Computed values

LAK on r²SCAN geometries gives an In atom (with a share of the trapped electrons; neighbours O at 2.13, 2.15, 2.19 and 2.33 Å; nearest metal Ga at 2.73 Å; 4.96 Å from the defect) at an O vacancy holding one H (charge -1; as H on metal; the missing O was bonded to 3 Ga; nearest metals Ga at 1.9 Å, Ga at 2.4 Å, Ga at 2.5 Å, Ga at 2.7 Å and Zn at 3.4 Å) in melt-quenched amorphous InGaZnO4 (quench rate 3 K/ps) (remark: such values missed their lab check, which had only other elements; a learned potential made the glass; it may ionize in a larger cell; metals trap two of the electrons, and in HSE06 such forms are almost never as stable as charge +1; the sign means little, as η is near 1) a ¹¹⁵In quadrupole coupling C_Q (eQV_zz/h) of 143 MHz and an electric field gradient asymmetry parameter of 0.88. LAK on r²SCAN geometries gives an In atom (with a share of the trapped electrons; neighbours O at 2.09, 2.18, 2.23 and 2.49 Å; nearest metal Zn at 3.06 Å; 1.69 Å from the defect) at an O vacancy (charge 0; the missing O was bonded to 3 In and 1 Zn; nearest metals In at 1.7 Å, In at 2.1 Å, Zn at 2.3 Å, In at 2.4 Å and Zn at 3.3 Å) in amorphous In-Ga-Zn-O (In:Ga:Zn = 4:1:1) (remark: such values missed their lab check, which had only other elements; a learned potential made the glass; it may ionize in a larger cell) a ¹¹⁵In quadrupole coupling C_Q (eQV_zz/h) of 169 MHz and an electric field gradient asymmetry parameter of 0.65. r2SCAN predicts that an In atom (bonded to 6 O at 2.17 to 2.29 Å) in amorphous In-Ga-Zn-O (In:Ga:Zn = 10:1:1) (sample 4, generated by quenching, no defect introduced) (remark: such values missed their lab check, which had only other elements; a learned potential made the glass) has a ¹¹⁵In quadrupole coupling C_Q (eQV_zz/h) of 160 MHz and an electric field gradient asymmetry parameter of 0.76. HSE06 on r²SCAN geometries gives an In atom (bonded to 6 O; 3.86 Å from the defect) at interstitial H (charge -1; as H on metal; nearest metals In at 1.9 Å, In at 2.0 Å, Zn at 2.5 Å, Ga at 2.7 Å and Zn at 3.1 Å) in amorphous In-Ga-Zn-O (In:Ga:Zn = 2:2:1) (remark: such values missed their lab check, which had only other elements; a learned potential made the glass; usually not the lowest form at this charge; includes a lasting rearrangement of the glass) a ¹¹⁵In quadrupole coupling C_Q (eQV_zz/h) of -181 MHz. r2SCAN gives an In atom (bonded to 5 O and 1 H; to 6 O without the defect; 2.25 Å from the defect) at an O vacancy holding two H (charge 0; as two H on metals; the missing O was bonded to 3 In and 1 Zn; nearest metals In at 2.0 Å, In at 2.2 Å, In at 2.3 Å, Zn at 3.1 Å and Ga at 3.6 Å) in amorphous In-Ga-Zn-O (In:Ga:Zn = 2:1:1) (remark: such values missed their lab check, which had only other elements; a learned potential made the glass) a ¹¹⁵In quadrupole coupling C_Q (eQV_zz/h) of 141 MHz and an electric field gradient asymmetry parameter of 0.45. HSE06 on r²SCAN geometries gives an In atom (bonded to 6 O; 2.89 Å from the defect) at interstitial H (charge +1; as a hydroxyl; nearest metals In at 2.6 Å, In at 2.7 Å, In at 2.9 Å, In at 3.0 Å and In at 3.2 Å) in amorphous In-Zn oxide (In:Zn = 5:1) (remark: such values missed their lab check, which had only other elements; a learned potential made the glass; the sign means little, as η is near 1) a ¹¹⁵In quadrupole coupling C_Q (eQV_zz/h) of 191 MHz. r2SCAN gives an In atom (bonded to 5 O; 3.58 Å from the defect) at interstitial H (charge -1; as a hydroxyl; nearest metals Ga at 2.4 Å, In at 2.6 Å, In at 2.7 Å, Ga at 2.8 Å and Ga at 2.9 Å) in indium gallium oxide (amorphous, 1 In per 1 Ga) (remark: such values missed their lab check, which had only other elements; a learned potential made the glass; the structure isn't a minimum in HSE06; metals trap two of the electrons, and in HSE06 such forms are almost never as stable as charge +1; includes a lasting rearrangement of the glass) a ¹¹⁵In quadrupole coupling C_Q (eQV_zz/h) of 240 MHz and an electric field gradient asymmetry parameter of 0.36. LAK on r²SCAN geometries gives an In atom (with a share of the trapped electrons; neighbours O at 2.13, 2.14, 2.34 and 2.39 Å; nearest metal Ga at 2.68 Å; 1.66 Å from the defect) at an O vacancy (charge 0; the missing O was bonded to 1 In and 2 Ga; nearest metals Ga at 1.6 Å, In at 1.7 Å, Ga at 2.4 Å, Zn at 2.6 Å and In at 3.4 Å) in amorphous In-Ga-Zn-O (In:Ga:Zn = 3:1:1) (remark: such values missed their lab check, which had only other elements; a learned potential made the glass; the sign means little, as η is near 1) a ¹¹⁵In quadrupole coupling C_Q (eQV_zz/h) of 292 MHz and an electric field gradient asymmetry parameter of 1. r²SCAN with semicore states predicts that an In atom (bonded to 6 O at 2.11 to 2.25 Å) (the higher in coupling of 2 such) in amorphous In2O3 (defect-free, quenched sample 4) (remark: such values missed their lab check, which had only other elements; a learned potential made the glass) has a ¹¹⁵In quadrupole coupling C_Q (eQV_zz/h) of 182 MHz. HSE06 on r²SCAN geometries gives an In atom (bonded to 6 O at 2.06 to 2.32 Å) in amorphous In-Ga-Zn-O (In:Ga:Zn = 3:1:2) (sample 7, generated by quenching, no defect introduced) (remark: such values missed their lab check, which had only other elements; a learned potential made the glass; the sign means little, as η is near 1) a ¹¹⁵In quadrupole coupling C_Q (eQV_zz/h) of 227 MHz. HSE06 on r²SCAN geometries gives an In atom (bonded to 5 O; to 6 O without the defect; 3.09 Å from the defect) at an O vacancy holding two H (charge 0; as two H on metals; the missing O was bonded to 2 In and 2 Ga; nearest metals Ga at 1.7 Å, Ga at 2.2 Å, In at 2.4 Å, In at 2.4 Å and Zn at 3.6 Å) in amorphous In-Ga-Zn-O (In:Ga:Zn = 4:2:3) (remark: such values missed their lab check, which had only other elements; a learned potential made the glass) a ¹¹⁵In quadrupole coupling C_Q (eQV_zz/h) of -194 MHz. r²SCAN with semicore states gives an In atom (bonded to 5 O at 2.04 to 2.28 Å) in indium zinc oxide (amorphous, 1 In per 1 Zn) (sample 3, generated by quenching, no defect introduced) (remark: such values missed their lab check, which had only other elements; a learned potential made the glass) a ¹¹⁵In quadrupole coupling C_Q (eQV_zz/h) of -403 MHz. HSE06 on r²SCAN geometries predicts that an In atom (bonded to 6 O; 4.00 Å from the defect) at an O vacancy holding one H (charge +1; as H on metal; the missing O was bonded to 2 In and 2 Zn; nearest metals Zn at 2.0 Å, In at 2.3 Å, Zn at 2.4 Å, In at 2.5 Å and Zn at 2.9 Å) in amorphous In-Ga-Zn oxide (In:Ga:Zn = 5:1:6) (remark: such values missed their lab check, which had only other elements; a learned potential made the glass) has a ¹¹⁵In quadrupole coupling C_Q (eQV_zz/h) of -159 MHz. r2SCAN predicts that an In atom (bonded to 6 O; 3.77 Å from the defect) at an O vacancy (charge +2; the missing O was bonded to 2 In and 1 Ga; nearest metals Ga at 1.8 Å, In at 2.5 Å, In at 2.6 Å, In at 2.9 Å and In at 3.4 Å) in amorphous In-Ga oxide (In:Ga = 2:1) (remark: such values missed their lab check, which had only other elements; a learned potential made the glass; includes a lasting rearrangement of the glass) has a ¹¹⁵In quadrupole coupling C_Q (eQV_zz/h) of -165 MHz and an electric field gradient asymmetry parameter of 0.37. LAK on r²SCAN geometries predicts that an In atom (bonded to 5 O; 3.75 Å from the defect) at interstitial H (charge -1; as H on metal; nearest metals In at 1.9 Å, In at 2.1 Å, In at 3.6 Å, In at 3.7 Å and In at 3.8 Å) in indium zinc oxide (amorphous, 2 In per 1 Zn) (remark: such values missed their lab check, which had only other elements; a learned potential made the glass; usually not the lowest form at this charge) has a ¹¹⁵In quadrupole coupling C_Q (eQV_zz/h) of -290 MHz. LAK on r²SCAN geometries predicts that an In atom (bonded to 6 O at 2.11 to 2.27 Å) in amorphous In-Ga-Zn oxide (In:Ga:Zn = 1:1:2) (defect-free, quenched sample 4) (remark: such values missed their lab check, which had only other elements; a learned potential made the glass) has a ¹¹⁵In quadrupole coupling C_Q (eQV_zz/h) of -169 MHz.